| compound | symmetry | case | functional | remark | result |
|---|---|---|---|---|---|
| K6Ir2O9 | P21/c | neutral O vacancy, O-rich | r2SCAN meta-GGA | - | E_f 1.15 eV |
| K₂BiBO₆C | R3̄m, rhombohedral | - | r2SCAN+rVV10 | or more | hole effective mass in the heaviest direction 50 m_0 |
| Ir5Al4Si2 | P-3m1 | - | r2SCAN meta-GGA | - | formation energy from the elements -0.85 eV/atom |
| Mn7Fe5Ge6 | Amm2 | (231) surface | r2SCAN meta-GGA | - | E_surf 1.35 J m-2 |